Crystal; Symmetry; Case; Functional; Remark; Result
monoclinic MgZn₃Cl₈; No. 5; -; r²SCAN; -; electron effective mass 0.47 m_0
tetragonal Ca₃BeN₂O; No. 123; in the Sr₃BeN₂O lattice; r²SCAN; -; lowest optical phonon frequency at Γ (imaginary shown as negative) -48.74 cm^-1
trigonal TiWVC₃; No. 156; under biaxial strain of +0.5% in the (10-10) plane; PET-OMAD-S (machine-learned potential); -; lowest optical phonon frequency at Γ (imaginary shown as negative) 99.84 cm^-1
Hf2RuN3; I4/mmm; -; r²SCAN; -; enthalpy of formation -1.23 eV atom⁻¹
rhombohedral CsNbBr₆; No. 166; in the CsNbCl₆ lattice; r²SCAN; without LO-TO splitting; highest phonon wavenumber at q = 0 (without LO–TO splitting) 263 cm^-1
hexagonal Ag₃Al; No. 194; -; EAM (force field); -; volume per atom 17.1 Å³ per atom
cubic MgZrIrTl; No. 216; -; SG4; -; "hole conductivity effective mass (directional harmonic mean) 0.495 m_0; G_Hill 37.56 GPa; Young's modulus (Voigt–Reuss–Hill average) 103.4 GPa; elastic stiffness constant C11 152.6 GPa; elastic stiffness constant C12 132.5 GPa"
CaPtSn; P4/nmm; -; r²SCAN+rVV10; -; DOS near E_F (about ±0.2 eV) 0.556 states/eV per atom
tetragonal RuIrGa₂; No. 123; -; PBEsol; doubtful; average band velocity magnitude at E_F 5.244 10⁵ m/s
triclinic Mg₂Zn₄Se₄STe; No. 1; -; B1WC; -; calculated bandgap energy 2.68 eV
BaSrNb2O6; Fm-3m; at 7.5 GPa; r²SCAN+rVV10; -; volume per atom 12.9 Å³ per atom
YSF; Pnma; -; r²SCAN; -; distance from sulfur to the furthest atom in its first coordination sphere 3.046 angstrom
Sc3ZrSn2; P-4m2; -; PET-OMAD-S (machine-learned potential); -; volume per atom 22.9 Å³ per atom
orthorhombic CdPbGeO₄; No. 26; under biaxial strain of +1.6% in the (100) plane; PBEsol; -; volume per atom 14.2 Å³ per atom
tetragonal Mg₂Ni; No. 140; -; PBEsol; doubtful; DOS near E_F (about ±0.2 eV) 0.333 states/eV per atom
hexagonal Pt₅In; No. 189; -; LDA (VWN); -; DOS near E_F (about ±0.2 eV) 1.082 states/eV per atom